Simulation summary

PBEsol predicts that CrN2Zr (P-3m1) (remark: not the ground state) has a crystallographic density Dx of 6.830 g cm⁻³, a mean NN distance of 2.143 Å, a unit-cell edge length a of 3.009 Å, a lattice parameter c of 5.309 Å and an avg. NN distance at the Cr site (6 neighbors) of 2.097 Å.

PBE predicts that Ag2Ir3Ru5 (Cmmm) has a crystallographic density Dx of 14.63 g cm⁻³, a mean NN distance of 2.689 Å, a unit-cell edge length a of 3.879 Å, a b of 19.50 Å, a lattice parameter c of 3.896 Å and an avg. NN distance at the Ir site (12 neighbors) of 2.738 Å.